{"compound": "B4SbP3", "space_group": "P-43m", "system": "+1% isotropic strain within the (110) plane", "method": "GFN1-xTB (tight binding)", "harmonic mean of the directional hole effective masses [m₀]": 0.201, "strain energy [meV/atom]": 2.775, "mean in-plane normal stress in the tension-positive convention [GPa]": 3.365}
{"compound": "Al2InF9", "space_group": "P4/mmm", "method": "mBJ", "harmonic mean of the directional hole effective masses [m₀]": 3.810}
{"compound": "VTa3O10", "space_group": "P4mm", "method": "PBE+U", "harmonic mean of the directional hole effective masses [m₀]": 1.483}
{"compound": "ordered Zr0.25Ti0.75O2", "space_group": "C222", "system": "biaxially strained by +2.4% in the (010) plane, cell otherwise fixed", "method": "GFN1-xTB (tight binding)", "remark": "doubtful", "harmonic mean of the directional hole effective masses [m₀]": 3.478}
{"compound": "Al2Y5LaO12", "space_group": "Cm", "system": "sheared by +1.12% between the [001] and [010] axes", "method": "DFT (LDA)", "remark": "doubtful", "harmonic mean of the directional hole effective masses [m₀]": 1.892}
{"compound": "ordered Hf0.25Zr0.5Ti0.25O2", "space_group": "Pm", "system": "+1.2% strain applied along the [100] axis", "method": "DFT (PBEsol)", "harmonic mean of the directional hole effective masses [m₀]": 2.708, "strain energy [meV/atom]": 0.503, "applied uniaxial stress (σ > 0 for tension) [GPa]": 0.738}
{"compound": "WTiLi2O6", "space_group": "Pmm2", "method": "DFT (r2SCAN)", "harmonic mean of the directional hole effective masses [m₀]": 1.574}
{"compound": "TiSiO4", "space_group": "Cmmm", "method": "DFT (r2SCAN)", "harmonic mean of the directional hole effective masses [m₀]": 1.736}
{"compound": "spinel CdY2S4", "space_group": "Fd-3m", "system": "+1% isotropic strain within the (001) plane", "method": "vdW-DF-cx", "harmonic mean of the directional hole effective masses [m₀]": 0.581}
{"compound": "H2ZnSO5", "space_group": "P-1", "system": "-3.6% isotropic strain within the (100) plane", "method": "DFT (PBEsol)", "harmonic mean of the directional hole effective masses [m₀]": 2.190, "strain energy [meV/atom]": 12.43, "mean in-plane normal stress in the tension-positive convention [GPa]": -5.358}
{"compound": "ordered GeS0.5Se0.25Te0.25", "space_group": "Pm", "system": "+1% isotropic strain within the (001) plane", "method": "DFT (LDA)", "harmonic mean of the directional hole effective masses [m₀]": 0.451, "strain energy [meV/atom]": 1.071, "mean in-plane normal stress in the tension-positive convention [GPa]": 0.920}
{"compound": "Zn3Mg3SSe5", "space_group": "Cm", "system": "+0.75% isotropic strain within the (001) plane", "method": "DFT (PBE)", "harmonic mean of the directional hole effective masses [m₀]": 0.359, "strain energy [meV/atom]": 0.767, "mean in-plane normal stress in the tension-positive convention [GPa]": 0.727}
{"compound": "Al6InSb5As2", "space_group": "Imm2", "method": "DFT (PBEsol)", "harmonic mean of the directional hole effective masses [m₀]": 0.155}
{"compound": "TaBiSr2O6", "space_group": "Pmm2", "system": "at p = 2 GPa", "method": "DFT (r2SCAN)", "remark": "doubtful", "harmonic mean of the directional hole effective masses [m₀]": 1.155}
{"compound": "PbHfSr2O6", "space_group": "Fm-3m", "method": "DFT (r2SCAN)", "remark": "doubtful", "harmonic mean of the directional hole effective masses [m₀]": 1.264}
{"compound": "ordered CuTa0.5Nb0.5O3", "space_group": "R3", "method": "DFT (PBE)", "remark": "doubtful", "harmonic mean of the directional hole effective masses [m₀]": 2.165}
{"compound": "Bi2ZnTe4", "system": "freestanding sheet, biaxial strain ε∥ = +2.4%", "method": "DFT (LDA)", "harmonic mean of the directional hole effective masses [m₀]": 0.378, "strain energy [meV/atom]": 8.010, "mean in-plane 2D stress (positive = tensile) [N/m]": 2.270}
{"compound": "AlBP2", "space_group": "P3m1", "system": "-2% isotropic strain within the (0001) plane", "method": "DFT (r2SCAN)", "harmonic mean of the directional hole effective masses [m₀]": 0.431, "strain energy [meV/atom]": 10.46, "mean in-plane normal stress in the tension-positive convention [GPa]": -5.360}
{"compound": "Ge3Si7", "space_group": "R3m", "method": "DFT (PBEsol)", "harmonic mean of the directional hole effective masses [m₀]": 0.174}
{"compound": "ordered Mg0.5Zn0.5SnO3", "space_group": "Pm", "system": "+1% strain applied along the [010] axis", "method": "DFT (PBEsol)", "remark": "doubtful", "harmonic mean of the directional hole effective masses [m₀]": 0.710}
{"compound": "ScGe2SbSe5", "space_group": "P3m1", "method": "rVV10", "harmonic mean of the directional hole effective masses [m₀]": 0.762}
{"compound": "AgCsF2", "space_group": "P4/mmm", "method": "DFT (PBEsol)", "remark": "doubtful", "harmonic mean of the directional hole effective masses [m₀]": 1.745}
{"compound": "Sr2TiPbO6", "space_group": "P4/mmm", "method": "revPBE", "harmonic mean of the directional hole effective masses [m₀]": 1.394}
{"compound": "Pb2ZrTiO6", "space_group": "R3m", "system": "-2% uniaxial strain along [0001]", "method": "DFT (PBEsol)", "harmonic mean of the directional hole effective masses [m₀]": 0.571, "strain energy [meV/atom]": 3.012, "applied uniaxial stress (σ > 0 for tension) [GPa]": -3.377}
{"compound": "CaIn2Te4", "space_group": "I-4", "method": "AM05", "harmonic mean of the directional hole effective masses [m₀]": 1.094, "Hill-averaged shear modulus GH [GPa]": 6.96, "polycrystalline Young's modulus (Hill) [GPa]": 18.82, "elastic stiffness c11 [GPa]": 57.13, "elastic stiffness c12 [GPa]": 19.42}
{"compound": "ordered Sc0.25Ga0.25Al0.5N", "space_group": "P2/m", "method": "DFT (PBEsol)", "harmonic mean of the directional hole effective masses [m₀]": 0.513, "Hill-averaged shear modulus GH [GPa]": 164.6, "polycrystalline Young's modulus (Hill) [GPa]": 401.1}
{"compound": "monoclinic aluminum orthoniobate", "system": "-0.5% strain applied along the [100] axis", "method": "DFT (PBE)", "remark": "doubtful", "harmonic mean of the directional hole effective masses [m₀]": 3.118}
{"compound": "ZnPbO2", "space_group": "Pmma", "method": "rVV10", "remark": "doubtful", "harmonic mean of the directional hole effective masses [m₀]": 0.959}
{"compound": "Al2SiO5", "space_group": "Pnnm", "system": "+4.5% uniaxial strain along [001]", "method": "DFT (PBEsol)", "remark": "doubtful", "harmonic mean of the directional hole effective masses [m₀]": 3.140}
{"compound": "In2AlP2As", "space_group": "P3m1", "system": "-1.5% biaxial strain in the (0001) plane", "method": "AM05", "harmonic mean of the directional hole effective masses [m₀]": 0.154}
{"compound": "ordered PbSe0.4Te0.6", "space_group": "C2/m", "system": "-0.5% isotropic strain within the (001) plane", "method": "DFT (r2SCAN)", "remark": "doubtful", "harmonic mean of the directional hole effective masses [m₀]": 0.112}
{"compound": "In3Y2BN6", "space_group": "Cm", "method": "DFT (PBEsol)", "harmonic mean of the directional hole effective masses [m₀]": 1.139}